{"compound": "4H-CSi", "space_group": "P63mc, hexagonal", "system": "Na_C center, polytype 4H, h site, charge q = +3, relaxed off-site into a configuration resembling Na_i–V_C, free-carrier scattering omitted, defect density 1e20/cm³, directional average", "method": "r2SCAN + T-matrix and Boltzmann transport", "remark": "this method missed its lab check on dopants that give free carriers; the defect's scattering is probably a little low", "reduction of the lattice thermal conductivity at 300 K [%]": 68, "added thermal resistivity at 300 K [m K/kW]": 4.9}
{"compound": "gaseous PHMe2", "system": "name: dimethylphosphine", "method": "ωB97X-D3(BJ)", "P-H distance (center to ligand) [Å]": 1.417, "P-C distance (center to ligand) [Å]": 1.845, "C-P-C angle [degrees]": 100, "C-P-H angle [degrees]": 97}
{"compound": "SiBr2Cl(a) → SiBr2(a) + Cl(a) on the Si-terminated (110) face of Mo5Si3", "method": "RPBE//rev-vdW-DF2", "remark": "not checked against measurements", "reaction energy (each species adsorbed separately) [eV]": -0.84}
{"compound": "hydrogenated amorphous silicon carbonitride (SiCN:H) with 39% H (modelled as Si36N22C28H54)", "system": "one triplet O2 molecule, at one cell's lowest site, centred 2.89 Å from the nearest atom of the undisturbed glass, closest contact O to H 2.73 Å", "method": "PBE0-D3(BJ) on r2SCAN+rVV10 geometries", "remark": "not checked against measurements; the glass is a bond-switching model; the search can miss sites where the gas takes an electron or reacts", "solution energy (from the free gas, negative if bound) [eV]": -0.23}
{"compound": "RhAl film growth from Rh(CH2CHCH2)(CO)2–AlH3(N(CH3)3) thermal ALD cycles on RhAl(110) terminated by both aluminum and rhodium", "system": "doses: 10 Pa for 2 s then 100 Pa for 10 s, with 5 s purges", "method": "a mean-field microkinetic model on rev-vdW-DF2 (worse than guessing on published processes)", "remark": "this model missed its lab check; the model has no sink for the precursor's carbon, so any that stays limits growth; by-products leave only because the model's crowding weakens their binding; growth, off the film's composition, with solid C favoured; the co-reactant alone keeps depositing its own metal", "net Al growth per cycle (100 °C) [atoms/nm²]": 25, "net Rh growth per cycle (100 °C) [atoms/nm²]": 2.7}
{"compound": "wurtzite ZnO alloyed with Ca at 8.33% of the cation sites", "system": "(0001) film, in-plane biaxial strain -1%, a single quasi-random Zn44Ca4O48 configuration", "method": "DFT (r2SCAN)", "remark": "not checked against measurements", "electromechanical coupling kt² [%]": 8.4}
{"compound": "Au2InLu2", "space_group": "P4/mbm, tetragonal", "system": "relaxed using the r2SCAN functional", "method": "DFT-PBEsol", "mean Fermi velocity [×10⁵ m/s]": 5.82}
{"compound": "C_Si in TiSi(210) (Si/Ti-terminated, site depth 5.0 Å)", "system": "axes b < c < a", "method": "r2SCAN+rVV10 on rescaled rev-vdW-DF2 geometries", "remark": "the same calculation in rev-vdW-DF2 missed its lab check on pure metals", "substitution energy (C taken from gaseous CH4 minus 2 H2, Si returned to solid Si) [eV]": 3.15}
{"compound": "LuNiAl2", "space_group": "Cmcm", "system": "r2SCAN structure, axes a < c < b", "method": "DFT-PBEsol", "ballistic conductance per area (across the (111) plane) [×10¹⁵ S/m²]": 0.511}
{"compound": "BaGe3Ir", "space_group": "I4mm, tetragonal", "system": "relaxed using the r2SCAN functional", "method": "r2SCAN + SOC + Boltzmann transport with a constant relaxation time", "remark": "the same calculation in r2SCAN missed its lab check on Hall coefficients for a constant mean free path; the mean Hall coefficient's sign depends on the scattering that is assumed", "ordinary weak-field Hall coefficient at 295 K (negative if electron-like) (field along a) [×10⁻¹⁰ m³/C]": 2.58, "ordinary weak-field Hall coefficient at 295 K (negative if electron-like) (field along c) [×10⁻¹⁰ m³/C]": 5.51, "ordinary weak-field Hall coefficient at 295 K (negative if electron-like) (averaged over directions) [×10⁻¹⁰ m³/C]": 3.56}
{"compound": "ZrO2:Y,Nb (6.25 and 6.25 cat%, respectively) in the monoclinic P21/c phase", "system": "lattice-matched to the polar phase's (001) plane under 0% biaxial strain, own minimum-energy orientation, cation disorder from a single Zr28Y2Nb2O64 SQS", "method": "HSE06 on r2SCAN+rVV10 geometries", "remark": "not checked against measurements", "calculated band gap (counting any defect levels) [eV]": 4.69}
{"compound": "ordinary Zn–O bond in the vicinity of the interface of amorphous SiO2 on amorphous InGaZnO4", "system": "0.6 Å into the amorphous SiO2 from interface 1, total charge 0, reaction: Zn-O + H2 → Zn-H + H-O", "method": "r2SCAN+rVV10", "remark": "one path at one site in one model; not checked against measurements", "forward barrier [eV]": 2.40, "reverse barrier [eV]": 0.31, "reaction energy (final less initial state) [eV]": 2.10}
{"compound": "PH2 adsorbed on RhSi(011) (MnP type, b < a < c setting) with Si termination", "method": "rev-vdW-DF2", "shortest bond from adsorbate P to surface Rh [Å]": 2.30, "longest P-H bond length within the adsorbate [Å]": 1.43}
{"compound": "amorphous SiO2 with 4.1 OH per nm²", "system": "reaction Mo(CO)6 → Mo(CO)5* + CO at a full inhibitor layer of trimethoxy(propyl)silane (bound by Si(nPr)(OMe)3 + H* → SiC5H13O2* + CH4O; 2.8 per nm²), 1.45 nm² cell", "method": "rev-vdW-DF2//r2SCAN+rVV10", "remark": "not checked against measurements; from a constrained structure, not a true saddle; one patch of a glass that a learned potential made; the slab has a lower form", "transition-state energy (relative to the separated reactants) [eV]": 3.56, "activation barrier (from the adsorbed state) [eV]": 4.01, "shift of the transition-state energy by the inhibitor (inhibited less uninhibited surface, each at its best site) [eV]": 3.04}
{"compound": "decomposition of surface-bound SiH2CH3 to surface-bound CH3 and SiH2 on silicon-terminated Mo3Si(110)", "method": "harmonic transition-state theory on optB88-vdW//rev-vdW-DF2", "remark": "the same calculation in rev-vdW-DF2 missed its lab check on barriers", "log10 of the forward rate constant in s⁻¹ (200 °C)": 1.9, "log10 of the forward rate constant in s⁻¹ (300 °C)": 3.8, "log10 of the forward rate constant in s⁻¹ (400 °C)": 5.0, "log10 of the backward rate constant in s⁻¹ (300 °C, per site at unit coverages)": 4.8}
{"compound": "a-Al2O3 with an OH site density of 7.2 sites/nm²", "system": "reaction O-H* + Hf(NMe2)4 → O-Hf(NMe2)3* + HNMe2 (Hf(NMe2)4 = tetrakis(dimethylamido)hafnium) at a full inhibitor layer of acetylacetone (enol) (bound by Hacac + OH* → C5H7O2* + H2O; 3.6 per nm²), 1.11 nm² supercell", "method": "HSE06-D3(BJ)//r2SCAN+rVV10", "remark": "not checked against measurements; one patch of a glass that a learned potential made; the slab has a lower form", "reaction energy (from the separated reactants to the separated products) [eV]": 0.28}
{"compound": "InP", "space_group": "F-43m, cubic", "system": "ordered alloy with Ga substituting for 1 of 4 In atoms, neutral In3GaP4 supercell, space group P-43m, uniaxial tension along [111], all other stress components relaxed", "method": "HSE06 on r2SCAN geometries", "remark": "on a coarse k-mesh that may miss the band edges", "band gap (from the highest filled to the lowest empty level, so zero if the guest adds carriers, at r2SCAN's highest stress) [eV]": 0.43}
{"compound": "gas-phase dissociative ionization e⁻ + AlH2(OEt) → AlH2⁺ + OEt + 2 e⁻", "method": "PBE0-D3(BJ)//ωB97X-D3(BJ)", "remark": "not checked against measurements; a structure keeps a stray imaginary mode", "thermochemical threshold energy at 0 K [eV]": 11.84}
{"compound": "W vacancy (V_W) in an unsupported 2H-WSe2 monolayer", "method": "hybrid DFT (HSE06)", "remark": "a charge is only barely stable; such values missed their lab check", "transition level above valence band (-1/-2) [eV]": 2.01, "transition level below conduction band (-1/-2) [eV]": 0.06, "transition level relative to the vacuum level (-1/-2) [eV]": -3.46}
{"compound": "Cl-saturated Si(001)-(2×1) surface", "system": "reaction AsH3(g) + Cl* → AsH2* + HCl(g) (exchange with a surface group; the two bonds swap partners) at a surface Ge atom next to Si, 2.36 nm² supercell", "method": "HSE06-D3(BJ)//r2SCAN+rVV10", "remark": "not checked against measurements", "activation barrier (from the adsorbed state) [eV]": 0.72, "transition-state energy (relative to the separated reactants) [eV]": 0.52, "reverse barrier (from the adsorbed products) [eV]": 0.50}
{"compound": "amorphous Ga-Zn oxide (Ga:Zn = 1:1)", "system": "H atom (neighbours Ga at 1.60 Å (which has 3 O), Ga at 1.97 Å (4 O); nearest O at 2.30 and 2.52 Å) at an O vacancy holding one H (charge 0; as H on metal; the missing O was bonded to 3 Ga; nearest metals Ga at 1.8 Å, Ga at 1.9 Å, Ga at 2.3 Å, Zn at 3.1 Å and Zn at 3.2 Å)", "method": "LAK on r2SCAN geometries", "remark": "not checked against measurements; a learned potential made the glass; this form is never the stable one in HSE06", "isotropic ¹H hyperfine coupling [MHz]": 5.7, "principal ¹H hyperfine value (smallest in size) [MHz]": 3.7, "principal ¹H hyperfine value (middle in size) [MHz]": 4.7, "principal ¹H hyperfine value (largest in size) [MHz]": 8.8}
{"compound": "amorphous InGaZnO4 of low density (4.75 g/cm³)", "system": "O atom (bonded to 1 In, 1 Ga and 2 Zn; 2.67 Å from the defect) at an O vacancy (charge +2; the missing O was bonded to 2 In, 1 Ga and 1 Zn; nearest metals Ga at 2.1 Å, In at 2.2 Å, In at 2.7 Å, Zn at 2.9 Å and Ga at 3.1 Å)", "method": "DFT (r2SCAN)", "remark": "such values missed their lab check; a learned potential made the glass; includes a lasting rearrangement of the glass", "quadrupole coupling C_Q of ¹⁷O [MHz]": 1.95, "field-gradient asymmetry η": 0.47}
{"compound": "Σ3 (112)[1-10] symmetric tilt grain boundary in bcc Mo", "method": "DFT-PBEsol", "remark": "the same calculation in r2SCAN missed its lab check", "grain boundary energy [J/m²]": 0.575}
{"compound": "rhombohedral BaO3Ti", "system": "C_Ti center", "method": "hybrid DFT (HSE06)", "remark": "the carriers may be the host's own; a charge may not be stable; the host's gap is unsure", "transition level above valence band (+4/+3) [eV]": 0.85, "transition level below conduction band (+4/+3) [eV]": 3.44, "transition level above valence band (+3/0) [eV]": 0.95, "transition level below conduction band (+3/0) [eV]": 3.34}